Calculated properties

PBEsol+DMFT predicts that CaMg2MnSe4 (Fmmm, orthorhombic) has a largest paramagnetic-state d-shell local moment at long times of 4.809 Bohr magnetons and an instantaneous d-shell moment (maximum over sites) of 4.829 Bohr magnetons.
rVV10 gives Ar (Fm-3m, cubic) (P = 2 GPa) a cell volume per atom of 28 Å^3/atom.
PET-OMat-S (machine-learned potential) gives FePd5 (Cmmm, orthorhombic) a formation enthalpy of -0.1 eV atom⁻¹.
B1WC gives SnSeTe (I212121, orthorhombic) an absorption edge at α = 10 μm⁻¹ of 2.523 eV, a reflectance at 589 nm of 26.82 %, a n(589 nm) of 3.148, a 589 nm extinction coefficient of 0.005, a n(193 nm) of 1.915 and a 193 nm extinction coefficient of 1.931.
GW (G0W0 from LDA) predicts that YTaO4 (P-4m2, tetragonal) (P = 7.5 GPa) has a calculated band gap of 3.9 eV. When YTaO4 (phase not stated) at ambient pressure is measured, the optical gap is 5.2 eV (luminescence excitation spectrum).
hybrid DFT (HSE06) predicts that Mn4FePtNi4 (P4/m, tetragonal) (remark: doubtful: it relaxed to a cell whose proportions differ from the given one's by over 8%) has a D(E) averaged from about 0.2 eV below to about 0.2 eV above EF of 0.190 states/eV per atom, a spin polarization near the Fermi level of 15.83 % and a maximum site-projected spin moment of 4.263 Bohr magnetons.
DFT-PBEsol predicts that Ti2W3O12 (Pbcn, orthorhombic) has a D(E) averaged from about 0.4 eV below to about 0.4 eV above EF of 0.384 states/eV per atom, a spin polarization near the Fermi level of 43.82 %, an arithmetic mean of the Voigt and Reuss shear moduli of 30.39 GPa, a Hill Young's modulus EH of 78.76 GPa, a maximum site-projected spin moment of 0.488 Bohr magnetons and a Hill-averaged Poisson ratio of 0.296.
DFT-PBEsol gives Nb2RuCo3Si4 (P-4m2, tetragonal) (P = 15 GPa) a D(E) averaged from about 0.2 eV below to about 0.2 eV above EF of 0.426 states/eV per atom.
MACE-MPA-0 (machine-learned potential) predicts that Ba2Mg4Si3GeO14 (Pm) has a lowest zone-center optical phonon frequency (negative if imaginary) of 61.77 1/cm.
PBEsol+DMFT gives Pd3Ni2AgIn2 (R3m, rhombohedral) a largest paramagnetic-state d-shell local moment at long times of 0.488 Bohr magnetons, an instantaneous d-shell moment (maximum over sites) of 1.026 Bohr magnetons and a ratio of the quasiparticle effective mass to the band mass of 2.278.
DFT-PBEsol gives NdCuSi (P4/nmm, tetragonal) an a-axis length of 4.093 Å, a lattice constant c of 6.649 Å, a theoretical density of 7.032 g/cm³ and an average nearest-neighbour interatomic distance of 2.630 Å.
TASK predicts that Na2LaYS4 (P2/m, monoclinic) has a calculated Eg (direct) of 3.684 eV.
DFT-PBEsol gives CuScO2 (Fdd2, orthorhombic) (remark: doubtful) a harmonic mean of the directional hole effective masses of 3.289 m0.
TM predicts that AgTl5 (I4/mcm) has a calculated band gap of 0.0 eV.
DFT (r2SCAN) predicts that VAl2 (I4/mmm, tetragonal) (remark: not the ground state) has a bulk modulus B0 of 124 GPa.
PET-MAD-S 1.6+D3(BJ) (machine-learned potential) gives MgCdHg2Te4 (I-42m, tetragonal) an arithmetic mean of the Voigt and Reuss shear moduli of 11.07 GPa, a Hill Young's modulus EH of 30.43 GPa, an elastic stiffness c11 of 47.91 GPa, an elastic stiffness c12 of 36.75 GPa, an elastic stiffness c13 of 36.62 GPa and an elastic stiffness c33 of 48.14 GPa.